ordered Sc0.5Al0.5N in P4mm, neutral Al vacancy (site 2 of 3), supercell size: 48 atoms / BEEF-vdW (remark: doubtful: the moment doesn't fit the electron count, so bands are partly filled on this k-mesh) / net spin moment of the cell: 1.327 μB / largest spin moment on one atom: 0.294 μB
Cd3S2Se in Cc, (010) surface, 10.9 Å film / TM / electron affinity: 4.37 eV
PtNiCuRu in Imm2 / HSE06 / volume: 12.8 Å³ per atom
IrGeSe in P21 / PET-OMAD-S (machine-learned potential) / lowest optical phonon at the zone centre (negative if imaginary): 93.03 cm⁻¹
Ti3CuAl2 in P2/m, Ni atom occupying a Cu lattice site, site fraction 1/4 / r²SCAN / density of states within about 0.4 eV of the Fermi level: 0.930 states/eV per atom
BaMgS2 in Pnma, (100) face, 14.3 Å thin film / r²SCAN / ionization energy: 5.11 eV
vacancy-ordered double perovskite Cs2HfBr6 in Fm-3m / LDA (remark: doubtful: it includes the strain energy of another functional's geometry) / formation energy: -1.97 eV per atom; vs experiment: formation enthalpy -1793 kJ/mol, or -2.065 eV/atom (298 K)
HfRhNiZn in I-4m2, Zr atom occupying a Hf lattice site, site fraction 1/8 / r²SCAN / density of states within about 0.4 eV of the Fermi level: 0.367 states/eV per atom